Formula; Symmetry; Functional; Result
AlSScSe3Zn; P1; r²SCAN; "lowest optical phonon frequency at Γ (imaginary shown as negative) 68.67 cm^-1; direction-averaged optical dielectric constant 5.488; directionally averaged long-wavelength refractive index 2.343"
GeO4Si; I41md; PBEsol; "lowest optical phonon frequency at Γ (imaginary shown as negative) 183.0 cm^-1; κl,avg (300 K) 30.16 W/mK; phonon thermal conductivity perpendicular to the c-axis at 300 K 26.39 W/mK; κph ∥ c at 300 K 37.70 W/mK; orientation-averaged phonon thermal conductivity at 300 K for isotopically pure material 31.28 W/mK"